Computed values

compound, symmetry, system, method, remark, theoretical E_gap [eV]
anosovite-type Ta₃N₅, -, -, AM05, -, 1.15
orthorhombic HfZr₂TiO₈, Cmmm, -, HSE06, -, 4.20
trigonal Ba₃Ag₂Cd₂As₄, P3̄m1, in the Ba₃Au₂Cd₂As₄ lattice, r2SCAN, doubtful: so small a gap may close between the k-points, 0.08
tetragonal Cs₂MoOI₅, I4mm, -, r2SCAN, not the ground state, 0.97
CaIn2PbBr6, R3, "+3% uniaxial strain along [0001], other dimensions held", r2SCAN+SOC, -, 2.74
triclinic As₄S₃O, P1, "(001) biaxial strain, ε∥ = +3%, ε⊥ = 0", N12-SX, -, 0.90
rhombohedral CrSbF₆, R3̄, -, DD-r2SCANH, -, 5.91
VMoS2Se2, P-6m2, -, HISS, -, 0.00
cubic NaLiS, F4̄3m, -, HSE06, -, 4.17
trigonal WPt₂S₂Se₄, P3m1, -, HSE06, -, 0.00
HfFeGa5, P4/mmm, -, LAK, -, 0.00
tetragonal Hf₂NiAu, P4mm, in the Ti₂NiAu lattice, HSE06, -, 0.00
tetragonal YLuH₄, P4/nmm, "m/n superlattice, m = 2, n = 2", r2SCAN+D3(BJ)-ATM, -, 0.00
trigonal SnZnTe₂, P3m1, -, HSE06, -, 0.54
orthorhombic TiAuAl, Immm, -, PBEsol+DMFT, -, 0.00
orthorhombic Cs₂AgAuTiS₄, C222, 1 GPa, HISS+SOC, -, 2.34
triclinic KGaGeSe₃S, P1, -, r2SCAN, -, 2.63
YSc4GaN6, P-3m1, on the lattice of YSc4InN6, r2SCAN, -, 0.70
orthorhombic IrPb, Cmcm, -, HISS, -, 0.00
tetragonal Cd₂Zn₂SeTe₃, P4̄m2, -, rSCAN, -, 1.17
orthorhombic Cs₂PtSSe, Imm2, -, evGW0@PBEsol, -, 2.40
L12 VIr₃, -, -, PBEsol+DMFT, -, 0.00
GaAl2P3, P3m1, at 4 GPa, DD-PBE0, -, 2.09
orthorhombic Ti₂BiAs₃, Fmm2, -, PBEsol+DMFT, -, 0.00